Task: estimate the PBEsol + non-self-consistent spin-orbit coupling on rescaled r2SCAN geometries result for a freestanding (112) thin film (t = 0.68 nm) of niobium monoarsenide (NbAs) (space group I4$_1$md) (6 atomic layers, unlike faces with the top one Nb-terminated, with 3.2 N atoms/nm² adsorbed in an ordered layer on the top face, 300 K, current along [11-1]) (remark: not checked against measurements; functionals differ widely on its moments).
Answer: ballistic conductance per width G/W at -0.2 eV relative to the Fermi level 1.27 G₀/nm, ballistic conductance per width G/W at -0.1 eV relative to the Fermi level 1.41 G₀/nm, ballistic conductance per width G/W at +0.1 eV relative to the Fermi level 2.66 G₀/nm and ballistic conductance per width G/W at +0.2 eV relative to the Fermi level 2.61 G₀/nm

Task: estimate the RPBE on rescaled r2SCAN geometries result for a freestanding (100) thin film (t = 1.28 nm) of nickel monosilicide (NiSi) (space group Pnma) (20 atomic layers, both faces Si-terminated and cut 0.87 Å above the next Ni layer, with 5.4 Cl atoms/nm² adsorbed in an ordered layer on the top face, 300 K, current along [001]) (remark: not checked against measurements).
Answer: width-normalized ballistic conductance 4.52 G₀/nm, ballistic conductance per unit area 0.270 ×10¹⁵ S/m², ballistic conductance per unit area relative to bulk 0.550, conductivity relative to bulk at the same constant relaxation time 0.274 and ballistic conductance relative to the clean film along the same crystal direction 0.737

Task: estimate the PBEsol on rescaled r2SCAN geometries result for a freestanding (110) thin film (t = 0.66 nm) of Os-Al compound Os$_2$Al$_3$ (space group I4/mmm) (3 atomic layers, 300 K, current along [1-1-1]) (remark: not checked against measurements).
Answer: ballistic conductance per width G/W at -0.2 eV relative to the Fermi level 5.61 G₀/nm, ballistic conductance per width G/W at -0.1 eV relative to the Fermi level 5.79 G₀/nm, ballistic conductance per width G/W at +0.1 eV relative to the Fermi level 5.07 G₀/nm and ballistic conductance per width G/W at +0.2 eV relative to the Fermi level 4.23 G₀/nm

Task: estimate the RPBE on rescaled r2SCAN geometries result for a free-standing 2.97 nm thick (111) film of OsSi (space group Pm-3m) (35 atomic layers, both faces Si-terminated, 300 K, current along [10-1]) (remark: not checked against measurements).
Answer: ballistic conductance per width G/W at -0.2 eV relative to the Fermi level 18.7 G₀/nm, ballistic conductance per width G/W at -0.1 eV relative to the Fermi level 16.6 G₀/nm, ballistic conductance per width G/W at +0.1 eV relative to the Fermi level 14.6 G₀/nm and ballistic conductance per width G/W at +0.2 eV relative to the Fermi level 13.3 G₀/nm

Task: estimate the r2SCAN meta-GGA result for a freestanding (11$\bar{2}$0) thin film (t = 0.4 nm) of Ni-Al compound Ni$_2$Al$_3$ (space group P$\bar{3}$m1) (2 atomic layers, 300 K, current along [0001]) (remark: not checked against measurements).
Answer: ballistic conductance per width G/W at -0.2 eV relative to the Fermi level 6.27 G₀/nm, ballistic conductance per width G/W at -0.1 eV relative to the Fermi level 6.18 G₀/nm, ballistic conductance per width G/W at +0.1 eV relative to the Fermi level 4.98 G₀/nm and ballistic conductance per width G/W at +0.2 eV relative to the Fermi level 4.77 G₀/nm

Q: What does RPBE on rescaled r2SCAN geometries give for a freestanding (110) thin film (t = 1.12 nm) of wolfram (W) (space group Im$\bar{3}$m) (5 atomic layers, with 7 H atoms/nm² adsorbed in an ordered layer on the top face, 300 K, current along [001]) (remark: not checked against measurements)?
A: The ballistic conductance per width G/W at -0.2 eV relative to the Fermi level is 12.9 G₀/nm, the ballistic conductance per width G/W at -0.1 eV relative to the Fermi level is 14.2 G₀/nm, the ballistic conductance per width G/W at +0.1 eV relative to the Fermi level is 16.0 G₀/nm and the ballistic conductance per width G/W at +0.2 eV relative to the Fermi level is 16.6 G₀/nm.

Task: estimate the PBEsol + non-self-consistent spin-orbit coupling on rescaled r2SCAN geometries result for a freestanding (110) thin film (t = 0.48 nm) of zirconium disilicide (ZrSi$_2$) (space group Cmcm) (8 atomic layers, both faces Si-terminated and cut 0.37 Å above the next Si layer, 300 K, current along [1-10]) (remark: not checked against measurements; partly reconstructed from the ideal cut).
Answer: ballistic conductance per width G/W at -0.2 eV relative to the Fermi level 1.66 G₀/nm, ballistic conductance per width G/W at -0.1 eV relative to the Fermi level 1.65 G₀/nm, ballistic conductance per width G/W at +0.1 eV relative to the Fermi level 2.24 G₀/nm and ballistic conductance per width G/W at +0.2 eV relative to the Fermi level 2.32 G₀/nm

Q: What does PBEsol + non-self-consistent spin-orbit coupling on rescaled r2SCAN geometries give for a freestanding (110) thin film (t = 1.46 nm) of platinum dialuminide (PtAl$_2$) (space group Fm$\bar{3}$m) (7 atomic layers, 300 K, current along [001]) (remark: not checked against measurements)?
A: The ballistic conductance per width G/W at -0.2 eV relative to the Fermi level is 10.7 G₀/nm, the ballistic conductance per width G/W at -0.1 eV relative to the Fermi level is 10.7 G₀/nm, the ballistic conductance per width G/W at +0.1 eV relative to the Fermi level is 10.3 G₀/nm and the ballistic conductance per width G/W at +0.2 eV relative to the Fermi level is 10.4 G₀/nm.

Q: What does r2SCAN meta-GGA give for a freestanding (010) thin film (t = 1.24 nm) of titanium disilicide (TiSi$_2$) (space group Fddd) (with a the shortest axis and c the longest, 18 atomic layers, both faces Si-terminated and cut 0.72 Å above the next Ti layer, with 4.9 Cl atoms/nm² adsorbed in an ordered layer on the top face, 300 K, current along [10-1]) (remark: not checked against measurements)?
A: The ballistic conductance per width G/W at -0.2 eV relative to the Fermi level is 6.25 G₀/nm, the ballistic conductance per width G/W at -0.1 eV relative to the Fermi level is 5.96 G₀/nm, the ballistic conductance per width G/W at +0.1 eV relative to the Fermi level is 5.21 G₀/nm and the ballistic conductance per width G/W at +0.2 eV relative to the Fermi level is 5.02 G₀/nm.

Q: What does PBEsol + non-self-consistent spin-orbit coupling give for a freestanding (111) thin film (t = 0.68 nm) of platinum (Pt) (space group Fm$\bar{3}$m) (3 atomic layers, with 7.5 Cl atoms/nm² adsorbed in an ordered layer on the top face, 300 K, current along [10-1]) (remark: not checked against measurements; the adsorbed atoms are so close that they probably repel and overlap)?
A: The width-normalized ballistic conductance is 11.0 G₀/nm, the ballistic conductance per unit area is 1.25 ×10¹⁵ S/m², the ballistic conductance per unit area relative to bulk is 0.710, the conductivity relative to bulk at the same constant relaxation time is 0.593 and the ballistic conductance relative to the clean film along the same crystal direction is 0.782.

Q: What does r2SCAN meta-GGA give for a freestanding (110) thin film (t = 1.43 nm) of Sc-Al compound ScAl (space group Pm$\bar{3}$m) (6 atomic layers, 300 K, current along [001]) (remark: not checked against measurements)?
A: The width-normalized ballistic conductance is 6.77 G₀/nm, the ballistic conductance per unit area is 0.367 ×10¹⁵ S/m², the ballistic conductance per unit area relative to bulk is 0.967 and the conductivity relative to bulk at the same constant relaxation time is 0.904.

Q: What does RPBE on rescaled r2SCAN geometries give for a freestanding (0001) thin film (t = 3.94 nm) of titanium (Ti) (space group P6$_3$/mmc) (17 atomic layers, 300 K, current along [11-20]) (remark: not checked against measurements; functionals differ widely on its moments)?
A: The width-normalized ballistic conductance is 31.0 G₀/nm, the ballistic conductance per unit area is 0.604 ×10¹⁵ S/m², the ballistic conductance per unit area relative to bulk is 0.973, the conductivity relative to bulk at the same constant relaxation time is 0.884 and the percentage of ballistic conductance carried by majority-spin electrons is 51 %.

Task: estimate the r2SCAN meta-GGA result for a free-standing 1.3 nm thick (0001) film of TaN (space group P-6m2) (9 atomic layers, both faces Ta-terminated, with 6.7 Cl atoms/nm² adsorbed in an ordered layer on the top face, 300 K, current along [11-20]) (remark: not checked against measurements; a slightly lower magnetic state may exist; the adsorbed atoms are so close that they probably repel and overlap).
Answer: width-normalized ballistic conductance 4.75 G₀/nm, ballistic conductance per unit area 0.284 ×10¹⁵ S/m², ballistic conductance per unit area relative to bulk 7.93 and conductivity relative to bulk at the same constant relaxation time 6.44

Q: What does r2SCAN meta-GGA give for a freestanding (0001) thin film (t = 0.98 nm) of tantalum heminitride (Ta$_2$N) (space group P$\bar{3}$m1) (6 atomic layers, both faces Ta-terminated and cut 1.26 Å above the next N layer, 300 K, current along [1-100]) (remark: not checked against measurements)?
A: The width-normalized ballistic conductance is 7.10 G₀/nm, the ballistic conductance per unit area is 0.562 ×10¹⁵ S/m², the ballistic conductance per unit area relative to bulk is 0.796 and the conductivity relative to bulk at the same constant relaxation time is 0.656.

Task: estimate the r2SCAN meta-GGA result for a free-standing 0.67 nm thick (0001) film of Re (space group P63/mmc) (3 atomic layers, 300 K, current along [11-20]) (remark: not checked against measurements).
Answer: ballistic conductance per width G/W at -0.2 eV relative to the Fermi level 13.6 G₀/nm, ballistic conductance per width G/W at -0.1 eV relative to the Fermi level 14.6 G₀/nm, ballistic conductance per width G/W at +0.1 eV relative to the Fermi level 14.2 G₀/nm and ballistic conductance per width G/W at +0.2 eV relative to the Fermi level 12.7 G₀/nm

Task: estimate the r2SCAN meta-GGA result for a freestanding (111) thin film (t = 3.08 nm) of elemental rhodium (Rh) (space group Fm$\bar{3}$m) (14 atomic layers, with 8 O atoms/nm² adsorbed in an ordered layer on the top face, 300 K, current along [10-1]) (remark: not checked against measurements).
Answer: ballistic conductance per width G/W at -0.2 eV relative to the Fermi level 64.7 G₀/nm, ballistic conductance per width G/W at -0.1 eV relative to the Fermi level 63.8 G₀/nm, ballistic conductance per width G/W at +0.1 eV relative to the Fermi level 59.5 G₀/nm and ballistic conductance per width G/W at +0.2 eV relative to the Fermi level 59.1 G₀/nm

Task: estimate the PBEsol + non-self-consistent spin-orbit coupling on rescaled r2SCAN geometries result for a freestanding (111) thin film (t = 0.49 nm) of triniobium aluminide (Nb$_3$Al) (space group Pm$\bar{3}$n) (7 atomic layers, both faces Al-terminated, 300 K, current along [1-21]) (remark: not checked against measurements; very sensitive to the Fermi level).
Answer: ballistic conductance per width G/W at -0.2 eV relative to the Fermi level 3.88 G₀/nm, ballistic conductance per width G/W at -0.1 eV relative to the Fermi level 4.12 G₀/nm, ballistic conductance per width G/W at +0.1 eV relative to the Fermi level 2.16 G₀/nm and ballistic conductance per width G/W at +0.2 eV relative to the Fermi level 2.49 G₀/nm

Q: What does DFT (PBEsol) give for a freestanding (100) thin film (t = 2.94 nm) of cobalt metal (Co) (space group Fm$\bar{3}$m) (17 atomic layers, 300 K, current along [011]) (remark: not checked against measurements; a lower magnetic state may have been missed)?
A: The width-normalized ballistic conductance is 54.9 G₀/nm, the ballistic conductance per unit area is 1.44 ×10¹⁵ S/m², the ballistic conductance per unit area relative to bulk is 0.869, the conductivity relative to bulk at the same constant relaxation time is 0.837 and the percentage of ballistic conductance carried by majority-spin electrons is 36 %.

Task: estimate the r2SCAN meta-GGA result for a freestanding (111) thin film (t = 0.76 nm) of cobalt monosilicide (CoSi) (space group P2$_1$3) (12 atomic layers, unlike faces with the top one Co-terminated and cut 0.71 Å above the next Si layer, with 3 H atoms/nm² adsorbed in an ordered layer on the top face, 300 K, current along [1-21]) (remark: not checked against measurements; magnetic here, unlike the bulk, perhaps spuriously; functionals differ widely on its moments; very sensitive to the Fermi level).
Answer: width-normalized ballistic conductance 0.618 G₀/nm, ballistic conductance per unit area 0.0631 ×10¹⁵ S/m², ballistic conductance per unit area relative to bulk 0.949, conductivity relative to bulk at the same constant relaxation time 1.05, percentage of ballistic conductance carried by majority-spin electrons 99 % and ballistic conductance relative to the clean film along the same crystal direction 0.348

Q: What does r2SCAN meta-GGA give for a freestanding (100) thin film (t = 0.45 nm) of tantalum(IV) carbide (TaC) (space group Fm$\bar{3}$m) (2 atomic layers, 300 K, current along [011]) (remark: not checked against measurements)?
A: The ballistic conductance per width G/W at -0.2 eV relative to the Fermi level is 5.78 G₀/nm, the ballistic conductance per width G/W at -0.1 eV relative to the Fermi level is 5.85 G₀/nm, the ballistic conductance per width G/W at +0.1 eV relative to the Fermi level is 6.44 G₀/nm and the ballistic conductance per width G/W at +0.2 eV relative to the Fermi level is 6.59 G₀/nm.

Task: estimate the r2SCAN meta-GGA result for a freestanding (11$\bar{2}$0) thin film (t = 0.65 nm) of molybdenum monophosphide (MoP) (space group P$\bar{6}$m2) (4 atomic layers, with 5.6 H atoms/nm² adsorbed in an ordered layer on the top face, 300 K, current along [0001]) (remark: not checked against measurements; magnetic here, unlike the bulk, perhaps spuriously; functionals differ widely on its moments).
Answer: ballistic conductance per width G/W at -0.2 eV relative to the Fermi level 4.69 G₀/nm, ballistic conductance per width G/W at -0.1 eV relative to the Fermi level 4.50 G₀/nm, ballistic conductance per width G/W at +0.1 eV relative to the Fermi level 4.48 G₀/nm and ballistic conductance per width G/W at +0.2 eV relative to the Fermi level 5.57 G₀/nm

Task: estimate the r2SCAN meta-GGA result for a free-standing 0.79 nm thick (10-10) film of NbSi2 (space group P6222) (11 atomic layers, both faces Si-terminated and cut 0.66 Å above the next Si layer, 300 K, current along [1-210]) (remark: not checked against measurements).
Answer: width-normalized ballistic conductance 2.44 G₀/nm, ballistic conductance per unit area 0.240 ×10¹⁵ S/m², ballistic conductance per unit area relative to bulk 0.671 and conductivity relative to bulk at the same constant relaxation time 0.466

Q: What does PBEsol on rescaled r2SCAN geometries give for a freestanding (001) thin film (t = 0.55 nm) of hafnium disilicide (HfSi$_2$) (space group Cmcm) (3 atomic layers, 300 K, current along [1-10]) (remark: not checked against measurements)?
A: The ballistic conductance per width G/W at -0.2 eV relative to the Fermi level is 3.79 G₀/nm, the ballistic conductance per width G/W at -0.1 eV relative to the Fermi level is 3.89 G₀/nm, the ballistic conductance per width G/W at +0.1 eV relative to the Fermi level is 4.14 G₀/nm and the ballistic conductance per width G/W at +0.2 eV relative to the Fermi level is 3.74 G₀/nm.

Task: estimate the RPBE on rescaled r2SCAN geometries result for a freestanding (100) thin film (t = 1.06 nm) of titanium(III) nitride (TiN) (space group Fm$\bar{3}$m) (5 atomic layers, with 5.6 H atoms/nm² adsorbed in an ordered layer on the top face, 300 K, current along [001]) (remark: not checked against measurements).
Answer: width-normalized ballistic conductance 13.8 G₀/nm, ballistic conductance per unit area 1.00 ×10¹⁵ S/m², ballistic conductance per unit area relative to bulk 0.910, conductivity relative to bulk at the same constant relaxation time 0.817 and ballistic conductance relative to the clean film along the same crystal direction 0.862

Q: What does PBEsol on rescaled r2SCAN geometries give for a freestanding (010) thin film (t = 0.93 nm) of rhodium monosilicide (RhSi) (space group Pnma) (6 atomic layers, 300 K, current along [100]) (remark: not checked against measurements)?
A: The ballistic conductance per width G/W at -0.2 eV relative to the Fermi level is 2.77 G₀/nm, the ballistic conductance per width G/W at -0.1 eV relative to the Fermi level is 2.75 G₀/nm, the ballistic conductance per width G/W at +0.1 eV relative to the Fermi level is 3.29 G₀/nm and the ballistic conductance per width G/W at +0.2 eV relative to the Fermi level is 3.56 G₀/nm.

Task: estimate the r2SCAN meta-GGA result for a freestanding (100) thin film (t = 1.35 nm) of hafnium(III) nitride (HfN) (space group Fm$\bar{3}$m) (6 atomic layers, 300 K, current along [001]) (remark: not checked against measurements).
Answer: width-normalized ballistic conductance 14.4 G₀/nm, ballistic conductance per unit area 0.827 ×10¹⁵ S/m², ballistic conductance per unit area relative to bulk 0.772 and conductivity relative to bulk at the same constant relaxation time 0.715

Task: estimate the RPBE on rescaled r2SCAN geometries result for a freestanding (100) thin film (t = 1.47 nm) of Cu-Al compound Cu$_3$Al (space group Pmmn) (with the a axis shorter than b, 7 atomic layers, 300 K, current along [001]) (remark: not checked against measurements).
Answer: width-normalized ballistic conductance 15.6 G₀/nm, ballistic conductance per unit area 0.806 ×10¹⁵ S/m², ballistic conductance per unit area relative to bulk 0.861 and conductivity relative to bulk at the same constant relaxation time 0.769

Task: estimate the DFT (PBEsol) result for a freestanding (111) thin film (t = 2.2 nm) of nickel (Ni) (space group Fm$\bar{3}$m) (11 atomic layers, 300 K, current along [10-1]) (remark: not checked against measurements).
Answer: ballistic conductance per width G/W at -0.2 eV relative to the Fermi level 45.8 G₀/nm, ballistic conductance per width G/W at -0.1 eV relative to the Fermi level 45.6 G₀/nm, ballistic conductance per width G/W at +0.1 eV relative to the Fermi level 47.5 G₀/nm and ballistic conductance per width G/W at +0.2 eV relative to the Fermi level 42.8 G₀/nm

Task: estimate the RPBE on rescaled r2SCAN geometries result for a freestanding (10$\bar{1}$0) thin film (t = 2.91 nm) of Cu-Al compound Cu$_2$Al$_3$ (space group P$\bar{3}$m1) (25 atomic layers, both faces Al-terminated, 300 K, current along [1-210]) (remark: not checked against measurements).
Answer: ballistic conductance per width G/W at -0.2 eV relative to the Fermi level 21.2 G₀/nm, ballistic conductance per width G/W at -0.1 eV relative to the Fermi level 21.0 G₀/nm, ballistic conductance per width G/W at +0.1 eV relative to the Fermi level 21.6 G₀/nm and ballistic conductance per width G/W at +0.2 eV relative to the Fermi level 21.4 G₀/nm

Task: estimate the PBEsol on rescaled r2SCAN geometries result for a freestanding (001) thin film (t = 1.17 nm) of tantalum monoarsenide (TaAs) (space group I4$_1$md) (8 atomic layers, unlike faces with the top one Ta-terminated, with 8.4 H atoms/nm² adsorbed in an ordered layer on the top face, 300 K, current along the more conductive in-plane <100> axis) (remark: not checked against measurements).
Answer: width-normalized ballistic conductance 7.00 G₀/nm, ballistic conductance per unit area 0.466 ×10¹⁵ S/m², ballistic conductance per unit area relative to bulk 11.5 and conductivity relative to bulk at the same constant relaxation time 8.54

Q: What does RPBE on rescaled r2SCAN geometries give for a freestanding (100) thin film (t = 0.18 nm) of trimolybdenum silicide (Mo$_3$Si) (space group Pm$\bar{3}$n) (1 atomic layer, both faces Mo/Si-terminated, 300 K, current along the less conductive in-plane <100> axis) (remark: not checked against measurements; partly reconstructed from the ideal cut; functionals differ widely on its moments; very sensitive to the Fermi level)?
A: The width-normalized ballistic conductance is 0.221 G₀/nm, the ballistic conductance per unit area is 0.0928 ×10¹⁵ S/m², the ballistic conductance per unit area relative to bulk is 0.115, the conductivity relative to bulk at the same constant relaxation time is 0.0368 and the proportion of the ballistic conductance G$_{bal}$ in the spin channel with the higher transmission is 51 %.

Q: What does RPBE on rescaled r2SCAN geometries give for a freestanding (010) thin film (t = 0.8 nm) of ruthenium silicide Ru$_2$Si (space group Pnma) (4 atomic layers, 300 K, current along [100]) (remark: not checked against measurements)?
A: The ballistic conductance per width G/W at -0.2 eV relative to the Fermi level is 3.27 G₀/nm, the ballistic conductance per width G/W at -0.1 eV relative to the Fermi level is 3.58 G₀/nm, the ballistic conductance per width G/W at +0.1 eV relative to the Fermi level is 4.27 G₀/nm and the ballistic conductance per width G/W at +0.2 eV relative to the Fermi level is 4.66 G₀/nm.